[r2SCAN meta-GGA] Sr₂Zn₃ [Immm, orthorhombic]: density = 4.28 g cm⁻³, energy above the lowest-energy combination of other phases = -12 meV/atom, cohesive energy Ec = 1.84 eV/atom, D(EF) = 0.79 per eV per atom
[HSE06 hybrid DFT] Bi4SbSi5O18 [Pm]: mean atomic volume = 14.7 Å³ per atom
[r2SCAN+rVV10] La₅As₄Te [Immm, orthorhombic], (105) surface: surface energy σ = 0.75 J/m²
[r2SCAN meta-GGA] Hf₂AlC MAX phase, (0001) surface: DFT-r2SCAN adsorption energy of atomic hydrogen = -1.61 eV
[r2SCAN+rVV10] CdAlSbTe [Pmn21], (010) surface: IE (semilocal DFT) = 4.96 eV, semilocal EA = 3.22 eV
[RPA, on RPBE's structures] Re₂Rh [Cmcm, orthorhombic], (311) surface: RPA adsorption energy of OH = -0.85 eV
[r2SCAN meta-GGA] LiMg32Pt16Sn15 [Fmm2]: net spin moment = 0.00 Bohr magnetons per atom
[G0W0 with spin-orbit coupling] Cs₂Hg₃Se₄ [Ibam, orthorhombic]: computed energy band gap = 2.61 eV [experiment: band gap = 2.6 eV]